Calculated properties

crystal; case; functional; remark; result
neutral Si atom interacting with a neutral Cs atom in vacuum; lowest state found, impact parameter b = 0, vs. E_cm; scalar-relativistic PBE0; not checked against measurements; "r_min(E = 1000 eV) 0.566 Å; r_min(E = 3000 eV) 0.3789 Å"
neutral C atom interacting with a neutral V atom in vacuum; lowest state found, impact parameter b = 0, vs. E_cm; scalar-relativistic PBE0; not checked against measurements; "r_min(E = 1000 eV) 0.3284 Å; r_min(E = 3000 eV) 0.201 Å"
neutral Sc atom interacting with a neutral Zr atom in vacuum; lowest state found, impact parameter b = 0, vs. E_cm; scalar-relativistic Hartree-Fock; not checked against measurements; r_min(E = 3000 eV) 0.3904 Å
neutral Ti atom interacting with a neutral Bi atom in vacuum; lowest state found, impact parameter b = 0, vs. E_cm; scalar-relativistic r2SCAN; "not checked against measurements; r2SCAN's free Ti atom has a configuration that isn't the lowest in CCSD(T); lacks spin-orbit coupling, which matters here"; "r_min(E = 1 eV) 2.058 Å; r_min(E = 3 eV) 1.943 Å; r_min(E = 10 eV) 1.728 Å; r_min(E = 30 eV) 1.479 Å; r_min(E = 100 eV) 1.177 Å"
an isolated pair of neutral N and Tc atoms; lowest electronic state found, head-on collision, by centre-of-mass energy; scalar-relativistic Hartree-Fock; not checked against measurements; r_min(E = 3000 eV) 0.274 Å
neutral Cl atom interacting with a neutral V atom in vacuum; lowest state found, impact parameter b = 0, vs. E_cm; scalar-relativistic CCSD(T); "not checked against measurements; less sure, as one determinant describes the pair poorly"; "r_min(E = 1 eV) 1.636 Å; r_min(E = 3 eV) 1.566 Å; r_min(E = 10 eV) 1.410 Å; r_min(E = 1000 eV) 0.4685 Å"
an isolated pair of neutral Ag and I atoms; lowest electronic state found, head-on collision, by centre-of-mass energy; scalar-relativistic MP2; not checked against measurements; "r_min(E = 1 eV) 1.946 Å; r_min(E = 3 eV) 1.866 Å; r_min(E = 10 eV) 1.699 Å; r_min(E = 30 eV) 1.486 Å; r_min(E = 100 eV) 1.225 Å"
neutral F atom interacting with a neutral As atom in vacuum; lowest state found, impact parameter b = 0, vs. E_cm; scalar-relativistic Hartree-Fock; not checked against measurements; "r_min(E = 1000 eV) 0.4198 Å; r_min(E = 3000 eV) 0.2738 Å"
an isolated pair of neutral Rb and Ir atoms; lowest electronic state found, head-on collision, by centre-of-mass energy; scalar-relativistic MP2; not checked against measurements; "r_min(E = 300 eV) 0.944 Å; r_min(E = 1000 eV) 0.702 Å; r_min(E = 3000 eV) 0.515 Å"
an isolated pair of neutral Mg and Se atoms; lowest electronic state found, head-on collision, by centre-of-mass energy; scalar-relativistic CCSD(T); not checked against measurements; "r_min(E = 1000 eV) 0.4678 Å; r_min(E = 3000 eV) 0.3088 Å"
an isolated pair of neutral Li and I atoms; lowest electronic state found, head-on collision, by centre-of-mass energy; scalar-relativistic Hartree-Fock; not checked against measurements; "r_min(E = 1 eV) 1.700 Å; r_min(E = 3 eV) 1.596 Å; r_min(E = 10 eV) 1.377 Å; r_min(E = 30 eV) 1.085 Å; r_min(E = 100 eV) 0.778 Å; r_min(E = 300 eV) 0.550 Å"
neutral Br atom interacting with a neutral I atom in vacuum; lowest state found, impact parameter b = 0, vs. E_cm; scalar-relativistic LDA; not checked against measurements; "r_min(E = 1 eV) 1.941 Å; r_min(E = 3 eV) 1.867 Å; r_min(E = 10 eV) 1.707 Å; r_min(E = 30 eV) 1.491 Å; r_min(E = 100 eV) 1.201 Å; r_min(E = 300 eV) 0.933 Å"
an isolated pair of neutral B and Fe atoms; lowest electronic state found, head-on collision, by centre-of-mass energy; scalar-relativistic PBE0; not checked against measurements; "r_min(E = 1 eV) 1.289 Å; r_min(E = 3 eV) 1.209 Å; r_min(E = 10 eV) 1.057 Å; r_min(E = 30 eV) 0.881 Å; r_min(E = 100 eV) 0.676 Å; r_min(E = 300 eV) 0.4957 Å"
neutral Ru atom interacting with a neutral Lu atom in vacuum; lowest state found, impact parameter b = 0, vs. E_cm; scalar-relativistic Hartree-Fock; not checked against measurements; r_min(E = 3000 eV) 0.522 Å
neutral F atom interacting with a neutral Sb atom in vacuum; lowest state found, impact parameter b = 0, vs. E_cm; scalar-relativistic Hartree-Fock; not checked against measurements; "r_min(E = 1000 eV) 0.4866 Å; r_min(E = 3000 eV) 0.3175 Å"
an isolated pair of neutral O and Ti atoms; lowest electronic state found, head-on collision, by centre-of-mass energy; scalar-relativistic r2SCAN; "not checked against measurements; r2SCAN's free Ti atom has a configuration that isn't the lowest in CCSD(T)"; "r_min(E = 1 eV) 1.192 Å; r_min(E = 3 eV) 1.158 Å; r_min(E = 10 eV) 1.068 Å; r_min(E = 30 eV) 0.923 Å; r_min(E = 100 eV) 0.731 Å"
neutral Cl atom interacting with a neutral Sb atom in vacuum; lowest state found, impact parameter b = 0, vs. E_cm; scalar-relativistic CCSD(T); not checked against measurements; "r_min(E = 1 eV) 1.840 Å; r_min(E = 3 eV) 1.764 Å; r_min(E = 10 eV) 1.606 Å; r_min(E = 30 eV) 1.392 Å; r_min(E = 100 eV) 1.098 Å; r_min(E = 300 eV) 0.829 Å"
an isolated pair of neutral Co and Tc atoms; lowest electronic state found, head-on collision, by centre-of-mass energy; scalar-relativistic ωB97M-V; not checked against measurements; "r_min(E = 1 eV) 1.781 Å; r_min(E = 3 eV) 1.640 Å; r_min(E = 10 eV) 1.423 Å; r_min(E = 30 eV) 1.230 Å; r_min(E = 100 eV) 1.006 Å; r_min(E = 300 eV) 0.800 Å"
neutral H atom interacting with a neutral Rh atom in vacuum; lowest state found, impact parameter b = 0, vs. E_cm; scalar-relativistic ωB97M-V; not checked against measurements; "r_min(E = 1 eV) 1.074 Å; r_min(E = 3 eV) 1.009 Å; r_min(E = 10 eV) 0.873 Å; r_min(E = 30 eV) 0.704 Å; r_min(E = 100 eV) 0.509 Å; r_min(E = 300 eV) 0.3433 Å"
neutral He atom interacting with a neutral F atom in vacuum; lowest state found, impact parameter b = 0, vs. E_cm; scalar-relativistic CCSD(T); not checked against measurements; "r_min(E = 1000 eV) 0.1308 Å; r_min(E = 3000 eV) 0.0605 Å"
neutral Al atom interacting with a neutral Ba atom in vacuum; lowest state found, impact parameter b = 0, vs. E_cm; scalar-relativistic r2SCAN; not checked against measurements; "r_min(E = 1 eV) 2.234 Å; r_min(E = 3 eV) 2.038 Å; r_min(E = 10 eV) 1.743 Å; r_min(E = 30 eV) 1.447 Å; r_min(E = 100 eV) 1.097 Å; r_min(E = 300 eV) 0.801 Å"
neutral Li atom interacting with a neutral Br atom in vacuum; lowest state found, impact parameter b = 0, vs. E_cm; scalar-relativistic LDA; not checked against measurements; "r_min(E = 1000 eV) 0.2845 Å; r_min(E = 3000 eV) 0.1677 Å"
an isolated pair of neutral K and Br atoms; lowest electronic state found, head-on collision, by centre-of-mass energy; scalar-relativistic r2SCAN; not checked against measurements; "r_min(E = 1 eV) 1.966 Å; r_min(E = 3 eV) 1.876 Å; r_min(E = 10 eV) 1.673 Å; r_min(E = 30 eV) 1.386 Å; r_min(E = 100 eV) 1.061 Å; r_min(E = 300 eV) 0.788 Å"
neutral Co atom interacting with a neutral I atom in vacuum; lowest state found, impact parameter b = 0, vs. E_cm; scalar-relativistic Hartree-Fock; not checked against measurements; "r_min(E = 1000 eV) 0.625 Å; r_min(E = 3000 eV) 0.450 Å"
neutral Mg atom interacting with a neutral La atom in vacuum; lowest state found, impact parameter b = 0, vs. E_cm; scalar-relativistic ωB97M-V; not checked against measurements; "r_min(E = 1000 eV) 0.539 Å; r_min(E = 3000 eV) 0.3624 Å"
neutral S atom interacting with a neutral Hf atom in vacuum; lowest state found, impact parameter b = 0, vs. E_cm; scalar-relativistic CCSD(T); "not checked against measurements; lacks spin-orbit coupling, which matters here"; "r_min(E = 1 eV) 1.662 Å; r_min(E = 3 eV) 1.617 Å; r_min(E = 10 eV) 1.500 Å; r_min(E = 30 eV) 1.315 Å; r_min(E = 300 eV) 0.810 Å"
neutral Na atom interacting with a neutral Sr atom in vacuum; lowest state found, impact parameter b = 0, vs. E_cm; scalar-relativistic PBE0; not checked against measurements; "r_min(E = 1 eV) 2.606 Å; r_min(E = 3 eV) 2.122 Å; r_min(E = 10 eV) 1.640 Å; r_min(E = 30 eV) 1.301 Å; r_min(E = 100 eV) 0.950 Å; r_min(E = 300 eV) 0.700 Å"
neutral V atom interacting with a neutral Pd atom in vacuum; lowest state found, impact parameter b = 0, vs. E_cm; scalar-relativistic r2SCAN; not checked against measurements; "r_min(E = 1000 eV) 0.598 Å; r_min(E = 3000 eV) 0.4141 Å"
neutral O atom interacting with a neutral Hf atom in vacuum; lowest state found, impact parameter b = 0, vs. E_cm; scalar-relativistic r2SCAN; not checked against measurements; "r_min(E = 300 eV) 0.671 Å; r_min(E = 1000 eV) 0.4732 Å; r_min(E = 3000 eV) 0.3219 Å"
neutral S atom interacting with a neutral Fe atom in vacuum; lowest state found, impact parameter b = 0, vs. E_cm; scalar-relativistic CCSD(T); not checked against measurements; "r_min(E = 1 eV) 1.565 Å; r_min(E = 3 eV) 1.503 Å; r_min(E = 10 eV) 1.347 Å; r_min(E = 30 eV) 1.138 Å; r_min(E = 100 eV) 0.886 Å; r_min(E = 300 eV) 0.687 Å"
an isolated pair of neutral Ge and Pb atoms; lowest electronic state found, head-on collision, by centre-of-mass energy; scalar-relativistic Hartree-Fock; "not checked against measurements; lacks spin-orbit coupling, which matters here"; "r_min(E = 1 eV) 2.124 Å; r_min(E = 3 eV) 1.969 Å; r_min(E = 10 eV) 1.723 Å; r_min(E = 30 eV) 1.454 Å; r_min(E = 100 eV) 1.174 Å"
an isolated pair of neutral Te atoms; lowest electronic state found, head-on collision, by centre-of-mass energy; scalar-relativistic r2SCAN; not checked against measurements; "r_min(E = 1000 eV) 0.744 Å; r_min(E = 3000 eV) 0.534 Å"